Simulation summary

- α-In₂Se₃-structured Ga₂Se₃ single layer, with -2% biaxial strain applied, after relaxing an initially polar structure, 4-fold metal sites below 6-fold metal sites: HSE06 on r²SCAN+rVV10 geometries (remark: not checked against measurements) out-of-plane 2D polarization (positive upward) -12.24 pC/m, ΔV (vacuum above minus vacuum below) -1.382 V